Sr2LaNbO6 (C2/m, no. 12) by MACE-MPA-0+D3(BJ) (machine-learned potential) -> bulk modulus 125 GPa
KLiTlTaSe4 (I222, no. 23) by PET-OMAD-S+D3(BJ) (machine-learned potential) -> shear modulus (Hill average) 11.14 GPa, Young's modulus (Hill average) 29.29 GPa, Poisson's ratio (Hill average) 0.315, longitudinal speed of sound in a polycrystal 2.563 km/s, transverse speed of sound in a polycrystal 1.333 km/s, elastic Debye temperature 152.4 K
Ca2La2Ag2SeS5 (Cm) by MS1 -> hole mass (harmonic mean over directions) 0.482 m_e
MgZn4SeTe4 (Imm2, no. 44), +1.2% uniaxial strain along [001] by M06-SX -> calculated band gap 2.3 eV
V6CoSe2 (P-62m), on the lattice of Ti6CoSe2 by AM05 -> net magnetic moment 0.0 μB per atom
Cr2InB2 (Cmmm, no. 65), +1.5% uniaxial strain along [010] by r2SCAN (remark: without LO-TO splitting) -> highest zone-center phonon frequency 903 cm⁻¹
TaAu3 (I4/mmm, no. 139) by N12 -> volume 17 Å³ per atom
CsRb2P (Fm-3m, no. 225) by PET-OMat-S (machine-learned potential) -> bulk modulus 13 GPa
Be2Si2As3P (C2, no. 5) by LDA -> mean electron effective mass 0.34 electron masses
dhcp palladium by PBEsol (remark: doubtful) -> electron-phonon coupling constant λ 0.467
TaGaF6 (Fm-3m) by r2SCAN -> hole mass (harmonic mean over directions) 1.023 m_e
Ba2CuAuO4 (P4/mmm) by PBEsol -> density of states within about 0.2 eV of the Fermi level 0.636 states/eV per atom, spin polarisation near the Fermi level -27.73 %, largest spin moment on one atom 0.149 μB
BeAg2GeTe3Se (P1, no. 1), +3% biaxial strain in the (001) plane by r2SCAN -> lowest optical phonon at the zone centre (negative if imaginary) 27.77 cm⁻¹
Pd3Pt3Cu2 (Immm) by r2SCAN+SOC -> density of states within about 0.4 eV of the Fermi level 1.088 states/eV per atom, energy of mixing from Pt3Cu and Pd3Cu in the P4/mmm structure -21.54 meV/atom
BaH4O2BrCl (Cm, no. 8) by PBEsol -> volume 22 Å³ per atom
Rb2AcBiS4 (P2/m) by PBEsol -> bulk modulus 39 GPa
CaAs2O6 (P-31m, no. 162) by QSGW -> calculated band gap 7.6 eV
fergusonite lutetium tantalate (C2/c, no. 15) by HSE06 -> calculated band gap 5.6 eV
SnCdTe2 (P3m1), on the lattice of SnZnTe2 by LDA -> calculated band gap 0.0 eV
Ga4PAs2Sb (P-42m) by PET-OMAD-S (machine-learned potential) -> elastic constant C44 48.42 GPa, Poisson's ratio (Hill average) 0.249, Vickers hardness (empirical estimate) 5.624 GPa, longitudinal speed of sound in a polycrystal 4.649 km/s, transverse speed of sound in a polycrystal 2.686 km/s, elastic Debye temperature 310.5 K
2-MnP4 (P-1) by HSE06 -> calculated band gap 1.6 eV [measured: MnP4 (monoclinic 8-layer (8L), C2/c): band gap 0.28 eV (single crystal, thermal gap, twice the resistivity activation energy, resistivity vs temperature)]
Pd4InGaAl4 (C2/m, no. 12), at 9 GPa by r2SCAN (remark: without LO-TO splitting) -> highest zone-center phonon frequency 370 cm⁻¹
In2Ga2AlSb5 (I-4m2, no. 119) by PBEsol -> bulk modulus 48 GPa
MgZrCuZn (F-43m, no. 216) by vdW-DF3-opt1 -> formation energy -0.2 eV per atom
La2H2Te2SeS (Pm, no. 6) by PBEsol (remark: doubtful) -> hole mass (harmonic mean over directions) 0.731 m_e
BaZn (P4/mmm, no. 123) by HSE06 (remark: doubtful: it includes the strain energy of another functional's geometry) -> energy relative to the CsCl type structure 0.14 meV/atom
TiZrSSe3 (P3m1, no. 156), on the lattice of TiMoSSe3 by BEEF-vdW -> density of states within about 0.2 eV of the Fermi level 0.351 states/eV per atom
Mo2Ir (P-6m2, no. 187) by PET-OMat-S (machine-learned potential) -> lowest optical phonon at the zone centre (negative if imaginary) -61.95 cm⁻¹
BaSrTe2 (R3m, no. 160) by r2SCAN -> density 4.872 g/cm³, mean distance to the nearest neighbour 3.404 Å, lattice constant a 4.766 Å, lattice constant c 24.95 Å, mean distance from the Sr site to its 6 nearest neighbours 3.377 Å
Al2BP3 (P3m1, no. 156) by PBEsol -> volume 17 Å³ per atom
Ga5P4Bi (R3m, no. 160) by PBEsol -> calculated band gap 0.0 eV
Rb2ZrClI3Br2 (Cm), +2% uniaxial strain along [001] by r2SCAN -> volume 40 Å³ per atom